When Zr substituting for Hf at the 180° domain wall on (110) in ferroelectric orthorhombic (Pca2_1) Hf₀.₅Zr₀.₅O₂ (with the tetragonal pattern reversed and the polar layers in register, cations ordered in planes that alternate along c, charge 0, defect at (0.5, 0.5, 0) of the non-polar parent's cell, one defect per 74 Å² of wall, wall moving with oxygen crossing the cation plane) is calculated with r2SCAN+rVV10 (remark: not checked against measurements; depends on the cell's width), the energy barrier for the domain wall to step through the defect in the easier direction is 0.231 eV, the Ea for the wall step through the defect, harder direction is 0.266 eV, the overall barrier to wall passage through the defect, lower-barrier direction is 0.273 eV, the overall DW propagation barrier across the defect site (harder direction) is 0.273 eV and the total barrier to moving the same area of domain wall with no defect present is 0.245 eV.
We ran r2SCAN on r2SCAN+rVV10 geometries on one HCl molecule in amorphous SiO₂ (OH/Si = 1/6, modeled as Si₃₆O₇₅H₆) (most stable site in a single supercell, center 2.79 Å from the nearest unperturbed host atom, shortest guest–host distance d(H–O) = 1.69 Å) (remark: not checked against measurements; the glass is a bond-switching model) and found that its insertion energy (from the gas phase, negative when bound) is -0.19 eV.
We ran PBE0-D3(BJ) on r2SCAN+rVV10 geometries on the reaction Si-C + H2 → Si-H + H-C of one molecule with one Si-C bond in amorphous SiC:H dielectric whose H atomic fraction is 42% (represented by Si₄₀C₄₄H₆₀) (at one 1.94 Å bond picked for a low transition state, with the attacked Si bonded to 3 C and 1 Si, and the leaving C to 1 H and 3 Si at angles of 105°, 111° and 112° to the bond) (remark: barely checked against measurements; the glass is a bond-switching model; other bonds change too; probably about 0.2 eV too low, to judge by coupled cluster on molecules) and found that its energy of the activated complex relative to the free gas and the bare glass is 1.92 eV and its energy barrier relative to the most stable pre-reaction complex at the bond is 1.32 eV.
We ran r2SCAN molecular dynamics on one impact of a neutral 15 eV Ar atom on rearranged form of amorphous SiO2 with F (incident along the normal, aimed at a point 0.1 Å from the highest Si atom, on a line that passes 0.89 Å from F 0.8 Å above the top and 0.10 Å from Si 0.4 Å below the top, slab at 0 K, depths below the host's highest atom, negative above it) (remark: the total energy wasn't well conserved; one trajectory, not a mean; a learned potential made the glass) and found that its potential energy change at 89.9 fs is 8.81 eV, its potential energy change at 110.9 fs is 8.37 eV, its potential energy change at 151.5 fs is 7.84 eV and its potential energy change at 274.3 fs is 6.15 eV.
When the gas-phase dissociation WF3(NH2) → WF3 + NH2 is calculated with PBE0-D3(BJ)//ωB97X-D3(BJ) (remark: not checked against measurements; a ground state's spin is unsure), the bond cleavage energy at 0 K is 3.55 eV.
We ran LAK ΔSCF on r2SCAN geometries on an O atom (neighbours In at 2.01 Å (which has 5 O), In at 2.12 Å (4 O), In at 2.15 Å (6 O); 3.02 Å from the defect) at an O vacancy (charge 0; the missing O was bonded to 3 In and 1 Ga; nearest metals In at 1.8 Å, Ga at 1.9 Å, In at 2.6 Å, In at 3.4 Å and In at 3.6 Å) in amorphous In-Ga-Zn oxide (In:Ga:Zn = 2:1:1) (remark: not checked against measurements; a learned potential made the glass) and found that its XPS chemical shift ΔEb of the O 1s level relative to its mean in the defect-free film is -0.61 eV.
When HCl adsorbed on Co/Si-terminated CoSi2(110) is calculated with rev-vdW-DF2 (remark: this method missed its lab check), the surface binding energy of the adsorbate, Eb (negative if bound) is -0.28 eV.
We ran HISS on a single O₂ molecule in an interstitial position in low-density (5.53 g/cm³) amorphous InGaZnO₄ (remark: a learned potential made the glass; not checked against measurements, and a related check on crystals missed) and found that its standard deviation of the transition level ε(0/-2) over void-adjacent sites is 0.27 eV, its standard deviation of the transition level ε(0/-1) over void-adjacent sites is 0.46 eV and its standard deviation of the transition level ε(-1/-2) over void-adjacent sites is 0.26 eV.
We ran HSE06 on r2SCAN geometries on heavily aluminum-doped β-Ga₂O₃ (C2/m) with dopants occupying 8.33% of the gallium sites (3.2×10²¹ atoms/cm³) (neutral dopant in a periodic supercell, site coordinated by 6 O, undoped r2SCAN lattice parameters, Cs site symmetry, without SOC) (remark: not checked against measurements; another form is close in energy, and other methods may prefer it) and found that its doped-to-undoped conduction band velocity ratio at the filling level for one electron per dopant, corrected for supercell band folding is 0.98, its Bloch character of the unfolded conduction band at the filling level for one electron per dopant atom is 98 %, its site-projected CB weight on Al (at the filling level for 1 electron/dopant) is 1.2 % and its host CB weight on the substitution site before doping (at EF for one electron per dopant) is 4.1 %.
When P at a vacancy trap site in Ru (ruthenium) (space group P6₃/mmc) (P adjacent to 12 Ru, relative to the vacancy-free host and P2 gas) is calculated with RPBE on rescaled r2SCAN geometries (remark: not checked against measurements), the heat of solution without zero-point correction is -0.30 eV and the impurity solution energy after r2SCAN zero-point correction is -0.30 eV.
When polar orthorhombic (Pca21) ZrO2 with Ge on 6.25% of the cation sites, with the dopants filling adjacent cation planes in turn, normal to the polar phase's c axis (stress-free, Zr30Ge2O64 cell) is calculated with r2SCAN+rVV10 (remark: not checked against measurements; uncertain, as one strain is very soft), the VRH bulk modulus is 188 GPa and the shear modulus (Voigt–Reuss–Hill average) is 69 GPa.
When the second transition state in the aqueous cleavage of the Si-O bond of SiF3-OSi(OSiH3)3 (a cluster model of SiO2) by acid hydrolysis with H3O⁺ (3 further explicit waters, etchant at 1 mol/L, associative path; at this point: H transfer) is calculated with ωB97M-V/SMD//B3LYP-D4, the WBI of the Si–O bond to the leaving group is 0.68, the IAO charge on the central Si atom is 2.03 e and the IAO charge on the leaving O is -1.02 e.